Computed values

r2SCAN linear response, mean field predicts that Cl3PdTl (Cmcm) (transition: Néel) has a T_N^MFA (linear response) of 472 K.
r2SCAN predicts that GaLiLuPt (F-43m) has a volume per atom of 16.8 Å3/atom.
r2SCAN+rVV10 predicts that Tl5SmTe4 (P-1) has a modulus of rigidity (G) of 16 GPa and an E of 41 GPa.
r2SCAN+D4 gives C2Cl5N (P3m1) a volume per atom of 27.4 Å3/atom.